Calculated properties

Calculations on the reaction [C6H5N]H* + Ta(NtBu)(NMe2)3 → [C6H5N]Ta(NtBu)(NMe2)2* + HNMe2 (Ta(NtBu)(NMe2)3 = (tert-butylimido)tris(dimethylamido)tantalum) at a full inhibitor layer of aniline (bound by aniline → C6H6N* + ½ H2; 2.7 per nm²) on bare W(110) (1.48 nm² cell, gas at 10 Pa) with transition-state theory on rev-vdW-DF2//r2SCAN+rVV10 (remark: not checked against measurements; with estimated vibrations) yield a base-10 logarithm of the per-site net rate in s⁻¹ at 150 °C, assuming no competing reactions of -12.8, a base-10 logarithm of the per-site net rate in s⁻¹ at 250 °C, assuming no competing reactions of -11.7 and a base-10 logarithm of the per-site net rate in s⁻¹ at 350 °C, assuming no competing reactions of -10.9. With transition-state theory on rev-vdW-DF2//r2SCAN+rVV10, we obtain for Mo(CO)6 adsorbed on a full inhibitor layer of 1,2,4-triazole (bound by triazole → C2H2N3* + ½ H2; 5.6 per nm²) on clean TiN(100) (1.78 nm² slab cell, gas phase at 10 Pa) (remark: not checked against measurements; with estimated vibrations) a log10 θ_eq of the intact molecule at 250 °C, neglecting reactions of -8.1.